{"formula": "tetragonal Ag2CeGe2(103) slab", "sg": "I4/mmm, tetragonal", "case": "terminated by Ag over Ge", "xc": "r2SCAN", "specific surface energy [J m-2]": 0.92}
{"formula": "Ba2ZrF8", "sg": "Pnma", "case": "(100) surface, ending in Ba over 2 F", "xc": "r2SCAN", "specific surface energy [J m-2]": 0.42}
{"formula": "Ag3HfF7", "sg": "Cm", "case": "(010) surface, ending in AgF over F", "xc": "r2SCAN", "specific surface energy [J m-2]": 0.36}
{"formula": "L10 CoPt(100) slab", "sg": "P4/mmm, tetragonal", "case": "terminated by half a plane of Co over Pt", "xc": "r2SCAN", "specific surface energy [J m-2]": 2.20}
{"formula": "M'-type DyO4Ta(11-1) slab", "case": "terminated by O over 2 O", "xc": "r2SCAN", "specific surface energy [J m-2]": 0.99}
{"formula": "CoC4N6", "sg": "Pnnm", "case": "(110) surface, ending in N over 2 C", "xc": "r2SCAN", "specific surface energy [J m-2]": 0.14}
{"formula": "SrMg2Au", "sg": "Cmcm", "case": "(100) surface, ending in SrMg2Au over SrMg2Au", "xc": "r2SCAN", "specific surface energy [J m-2]": 0.79}
{"formula": "monoclinic Sc2Se3(131) slab", "sg": "C2/c, monoclinic", "case": "terminated by Sc2Se3 over Sc2Se3", "xc": "r2SCAN", "specific surface energy [J m-2]": 0.46}
{"formula": "hexagonal Ge6Mn6Y(0001) slab", "sg": "P6/mmm, hexagonal", "case": "terminated by half a plane of Ge over Ge", "xc": "r2SCAN", "specific surface energy [J m-2]": 1.69}
{"formula": "Zn2TiO4", "sg": "P4322", "case": "(001) surface, ending in half a plane of Zn over O", "xc": "r2SCAN", "specific surface energy [J m-2]": 1.07}
{"formula": "Heusler Co2GaNb(110) slab", "case": "terminated by Co2GaNb over Co2GaNb", "xc": "r2SCAN", "specific surface energy [J m-2]": 2.48}
{"formula": "ZrVP", "sg": "Pnma", "case": "(210) surface, ending in P over Zr", "xc": "r2SCAN", "specific surface energy [J m-2]": 2.06}
{"formula": "gamma-Cu3Sn(110) slab", "sg": "Fm-3m, cubic", "case": "terminated by Cu3Sn over Cu3Sn", "xc": "r2SCAN", "specific surface energy [J m-2]": 0.84}
{"formula": "orthorhombic AlPdSm(001) slab", "sg": "Pnma, orthorhombic", "case": "terminated by Sm over Pd", "xc": "r2SCAN", "specific surface energy [J m-2]": 1.44}
{"formula": "hexagonal CdTe(10-10) slab", "case": "terminated by CdTe over CdTe", "xc": "r2SCAN+rVV10", "specific surface energy [J m-2]": 0.33}
{"formula": "rhombohedral GaLaO3(10-14) slab", "sg": "R-3c, rhombohedral", "case": "terminated by O over LaGaO", "xc": "r2SCAN", "specific surface energy [J m-2]": 1.24}
{"formula": "tetragonal Hf5Te4(100) slab", "sg": "I4/m, tetragonal", "case": "terminated by Te over Hf", "xc": "r2SCAN", "specific surface energy [J m-2]": 0.80}
{"formula": "monoclinic CrCs2F10H4(011) slab", "sg": "P21/c, monoclinic", "case": "terminated by HF (out of CsH2F) over HF2, CsH (out of CsH2F) and F", "xc": "r2SCAN+U", "specific surface energy [J m-2]": 0.13}
{"formula": "TeO2", "sg": "P-1", "case": "(100) surface, ending in TeO over O", "xc": "r2SCAN+rVV10", "specific surface energy [J m-2]": 0.49}
{"formula": "Ir2ZnB2", "sg": "I4/mmm", "case": "(103) surface, ending in B over Ir", "xc": "r2SCAN", "specific surface energy [J m-2]": 1.73}
{"formula": "Heusler CuAuZn2", "sg": "Fm-3m", "case": "(111) surface, ending in half a plane of Cu over Zn", "xc": "r2SCAN", "specific surface energy [J m-2]": 1.18}
{"formula": "Fe4Al3Ge", "sg": "P4/mmm", "case": "(001) surface, ending in half a plane of Ge over Fe", "xc": "r2SCAN", "specific surface energy [J m-2]": 1.28}
{"formula": "MgAg2In", "sg": "Fm-3m", "case": "(110) surface, ending in MgAg2In over MgAg2In", "xc": "r2SCAN", "specific surface energy [J m-2]": 0.77}
{"formula": "tetragonal InMg2Zn(102) slab", "sg": "P4/mmm, tetragonal", "case": "terminated by Mg over ZnIn", "xc": "r2SCAN", "specific surface energy [J m-2]": 0.57}